Computed values

compound	space group	method	result
Th3PtCd5	No. 174	r²SCAN	spin polarization P of the electric current (P < 0 for minority spin) 0.0 %; lowest Drude plasma frequency in any crystal direction 2.07 eV; maximum plasma frequency over all directions 3.09 eV; resistivity–MFP product 30.8 10⁻¹⁶ Ω m²; resistivity × electron MFP, best axis 19.3 10⁻¹⁶ Ω m²; resistivity × electron MFP, worst axis 44.1 10⁻¹⁶ Ω m²
HfB12	No. 225	r²SCAN	spin polarization P of the electric current (P < 0 for minority spin) 0.0 %; lowest Drude plasma frequency in any crystal direction 6.79 eV; maximum plasma frequency over all directions 6.79 eV; resistivity–MFP product 13.0 10⁻¹⁶ Ω m²; resistivity × electron MFP, best axis 13.0 10⁻¹⁶ Ω m²; resistivity × electron MFP, worst axis 13.0 10⁻¹⁶ Ω m²
Zr3O	No. 155	r²SCAN+rVV10	spin polarization P of the electric current (P < 0 for minority spin) 0.0 %; Fermi velocity (RMS average) 2.41 10⁵ m/s; lowest Drude plasma frequency in any crystal direction 1.40 eV; resistivity–MFP product 42.7 10⁻¹⁶ Ω m²; resistivity × electron MFP, best axis 27.4 10⁻¹⁶ Ω m²; resistivity × electron MFP, worst axis 59.4 10⁻¹⁶ Ω m²
Re2C	No. 194	r²SCAN+rVV10	spin polarization P of the electric current (P < 0 for minority spin) 0.0 %; Fermi velocity (RMS average) 8.68 10⁵ m/s; lowest Drude plasma frequency in any crystal direction 5.12 eV; resistivity–MFP product 10.9 10⁻¹⁶ Ω m²; resistivity × electron MFP, best axis 6.7 10⁻¹⁶ Ω m²; resistivity × electron MFP, worst axis 16.0 10⁻¹⁶ Ω m²
ZrNiAl	No. 189	r²SCAN	spin polarization P of the electric current (P < 0 for minority spin) 0.0 %; lowest Drude plasma frequency in any crystal direction 1.12 eV; maximum plasma frequency over all directions 4.66 eV; resistivity–MFP product 24.7 10⁻¹⁶ Ω m²; resistivity × electron MFP, best axis 9.4 10⁻¹⁶ Ω m²; resistivity × electron MFP, worst axis 130.8 10⁻¹⁶ Ω m²
Th3Pd4	No. 148	r²SCAN	spin polarization P of the electric current (P < 0 for minority spin) 0.0 %; lowest Drude plasma frequency in any crystal direction 2.28 eV; maximum plasma frequency over all directions 3.07 eV; resistivity–MFP product 23.4 10⁻¹⁶ Ω m²; resistivity × electron MFP, best axis 17.7 10⁻¹⁶ Ω m²; resistivity × electron MFP, worst axis 27.9 10⁻¹⁶ Ω m²
LiRu2Si	No. 225	r²SCAN	spin polarization P of the electric current (P < 0 for minority spin) 0.0 %; lowest Drude plasma frequency in any crystal direction 8.69 eV; maximum plasma frequency over all directions 8.69 eV; resistivity–MFP product 4.3 10⁻¹⁶ Ω m²; resistivity × electron MFP, best axis 4.3 10⁻¹⁶ Ω m²; resistivity × electron MFP, worst axis 4.3 10⁻¹⁶ Ω m²
BaTh2Pd3P3	P-6m2	r²SCAN	spin polarization P of the electric current (P < 0 for minority spin) 0.0 %; lowest Drude plasma frequency in any crystal direction 0.90 eV; maximum plasma frequency over all directions 2.34 eV; resistivity–MFP product 28.1 10⁻¹⁶ Ω m²; resistivity × electron MFP, best axis 20.2 10⁻¹⁶ Ω m²; resistivity × electron MFP, worst axis 126.1 10⁻¹⁶ Ω m²
Ca2Tl2N	No. 164	r²SCAN+rVV10	spin polarization P of the electric current (P < 0 for minority spin) 0.0 %; Fermi velocity (RMS average) 5.28 10⁵ m/s; resistivity–MFP product 27.4 10⁻¹⁶ Ω m²; resistivity × electron MFP, best axis 18.7 10⁻¹⁶ Ω m²; maximum plasma frequency over all directions 4.01 eV
LaIrC	No. 123	r²SCAN+rVV10	spin polarization P of the electric current (P < 0 for minority spin) 0.0 %; Fermi velocity (RMS average) 8.35 10⁵ m/s; lowest Drude plasma frequency in any crystal direction 3.42 eV; resistivity–MFP product 12.0 10⁻¹⁶ Ω m²; resistivity × electron MFP, best axis 5.4 10⁻¹⁶ Ω m²; resistivity × electron MFP, worst axis 30.2 10⁻¹⁶ Ω m²
Fe4ZnB4	No. 71	r²SCAN	spin polarization P of the electric current (P < 0 for minority spin) 44 %
Na6SnSb	No. 164	r²SCAN	spin polarization P of the electric current (P < 0 for minority spin) 0.0 %; lowest Drude plasma frequency in any crystal direction 0.39 eV; maximum plasma frequency over all directions 2.48 eV; resistivity–MFP product 46.4 10⁻¹⁶ Ω m²; resistivity × electron MFP, best axis 32.0 10⁻¹⁶ Ω m²; resistivity × electron MFP, worst axis 474.2 10⁻¹⁶ Ω m²
NiBi6I	No. 12	r²SCAN+rVV10	spin polarization P of the electric current (P < 0 for minority spin) 0.0 %; Fermi velocity (RMS average) 4.72 10⁵ m/s; lowest Drude plasma frequency in any crystal direction 0.97 eV; resistivity–MFP product 49.0 10⁻¹⁶ Ω m²; resistivity × electron MFP, best axis 20.3 10⁻¹⁶ Ω m²; resistivity × electron MFP, worst axis 213.1 10⁻¹⁶ Ω m²
Zr6N	No. 148	r²SCAN	spin polarization P of the electric current (P < 0 for minority spin) 0.0 %
PdV2S6	No. 12	r²SCAN+rVV10	spin polarization P of the electric current (P < 0 for minority spin) 0.0 %; Fermi velocity (RMS average) 4.53 10⁵ m/s; lowest Drude plasma frequency in any crystal direction 0.49 eV; resistivity–MFP product 52.7 10⁻¹⁶ Ω m²; resistivity × electron MFP, best axis 21.4 10⁻¹⁶ Ω m²; resistivity × electron MFP, worst axis 628.2 10⁻¹⁶ Ω m²
ScFeAl5	No. 123	r²SCAN	spin polarization P of the electric current (P < 0 for minority spin) 0.0 %; lowest Drude plasma frequency in any crystal direction 2.46 eV; maximum plasma frequency over all directions 2.78 eV; resistivity–MFP product 29.2 10⁻¹⁶ Ω m²; resistivity × electron MFP, best axis 24.3 10⁻¹⁶ Ω m²; resistivity × electron MFP, worst axis 32.4 10⁻¹⁶ Ω m²
UGa3	No. 221	r²SCAN	spin polarization P of the electric current (P < 0 for minority spin) 0.0 %; lowest Drude plasma frequency in any crystal direction 5.16 eV; maximum plasma frequency over all directions 5.16 eV; resistivity–MFP product 13.5 10⁻¹⁶ Ω m²; resistivity × electron MFP, best axis 13.5 10⁻¹⁶ Ω m²; resistivity × electron MFP, worst axis 13.5 10⁻¹⁶ Ω m²
Hf3Ni2Ge3	Cmcm	r²SCAN+rVV10	spin polarization P of the electric current (P < 0 for minority spin) 0.0 %; Fermi velocity (RMS average) 3.78 10⁵ m/s; lowest Drude plasma frequency in any crystal direction 2.87 eV; resistivity–MFP product 19.3 10⁻¹⁶ Ω m²; resistivity × electron MFP, best axis 16.4 10⁻¹⁶ Ω m²; resistivity × electron MFP, worst axis 23.3 10⁻¹⁶ Ω m²
Ti3Ag7Ga2	No. 123	r²SCAN+rVV10	spin polarization P of the electric current (P < 0 for minority spin) 0.0 %; Fermi velocity (RMS average) 5.14 10⁵ m/s; lowest Drude plasma frequency in any crystal direction 2.34 eV; resistivity–MFP product 13.4 10⁻¹⁶ Ω m²; resistivity × electron MFP, best axis 9.8 10⁻¹⁶ Ω m²; resistivity × electron MFP, worst axis 51.7 10⁻¹⁶ Ω m²
BaHg5Te	No. 129	r²SCAN+rVV10	spin polarization P of the electric current (P < 0 for minority spin) 0.0 %; Fermi velocity (RMS average) 6.00 10⁵ m/s; lowest Drude plasma frequency in any crystal direction 2.42 eV; resistivity–MFP product 52.7 10⁻¹⁶ Ω m²; resistivity × electron MFP, best axis 47.4 10⁻¹⁶ Ω m²; resistivity × electron MFP, worst axis 55.8 10⁻¹⁶ Ω m²
KCu4S3	Cmcm	r²SCAN+rVV10	spin polarization P of the electric current (P < 0 for minority spin) 0.0 %; Fermi velocity (RMS average) 3.46 10⁵ m/s; lowest Drude plasma frequency in any crystal direction 0.76 eV; resistivity–MFP product 36.6 10⁻¹⁶ Ω m²; resistivity × electron MFP, best axis 14.2 10⁻¹⁶ Ω m²; resistivity × electron MFP, worst axis 227.3 10⁻¹⁶ Ω m²
KZrSe2	No. 194	r²SCAN+rVV10	spin polarization P of the electric current (P < 0 for minority spin) -2 %; Fermi velocity (RMS average) 4.06 10⁵ m/s; lowest Drude plasma frequency in any crystal direction 0.28 eV; resistivity–MFP product 39.0 10⁻¹⁶ Ω m²; resistivity × electron MFP, best axis 26.3 10⁻¹⁶ Ω m²; maximum plasma frequency over all directions 2.99 eV
K4Au7Ge2	No. 166	r²SCAN	spin polarization P of the electric current (P < 0 for minority spin) 0.0 %; lowest Drude plasma frequency in any crystal direction 2.20 eV; maximum plasma frequency over all directions 3.20 eV; resistivity–MFP product 42.7 10⁻¹⁶ Ω m²; resistivity × electron MFP, best axis 29.7 10⁻¹⁶ Ω m²; resistivity × electron MFP, worst axis 54.7 10⁻¹⁶ Ω m²
Pr3TiSb5	No. 193	r²SCAN+rVV10	spin polarization P of the electric current (P < 0 for minority spin) 0.0 %; Fermi velocity (RMS average) 5.44 10⁵ m/s; lowest Drude plasma frequency in any crystal direction 2.07 eV; resistivity–MFP product 30.8 10⁻¹⁶ Ω m²; resistivity × electron MFP, best axis 16.7 10⁻¹⁶ Ω m²; resistivity × electron MFP, worst axis 53.3 10⁻¹⁶ Ω m²